First-principles data

HfSSe [P3m1] by LDA -> theoretical direct band gap 1.420 eV
tetragonal TiPbO₃ by WC (remark: without LO-TO splitting) -> highest phonon wavenumber at q = 0 (without LO–TO splitting) 581 1/cm [lab value: highest zone-centre phonon 794 cm⁻¹ (tetragonal, single crystal, A1(LO3) mode, Raman)]
TiHfPb₂O₆ [P4mm] by SCAN -> theoretical bandgap 2.84 eV
NiRbCl₃ [P6₃/mmc], uniaxial [0001] strain of +2% by PBE -> magnetization M 0.40 μB per atom
NbW3CN3 [Cm], +3% biaxial strain in the (001) plane, other dimensions held by PBE -> DOS within ~0.2 eV of EF 0.401 states/eV per atom, E_strained − E_unstrained 48.75 meV per atom, mean in-plane stress σ∥ (positive = tensile) 23.91 GPa
WRh3 [P63/mmc] by rSCAN -> DOS within ~0.2 eV of EF 0.733 states/eV per atom
WCuSr₂Se₆ [Fm3̄m] by PET-OMAD-S (machine-learned potential) -> modulus of rigidity (Hill average) 2.79 GPa, Young's modulus E in the Hill approximation 8.27 GPa, elastic stiffness constant C11 69.72 GPa, elastic stiffness constant C12 62.55 GPa, elastic stiffness constant C44 2.36 GPa
WTiC [P3m1] by PBEsol (remark: without LO-TO splitting) -> highest phonon wavenumber at q = 0 (without LO–TO splitting) 689 1/cm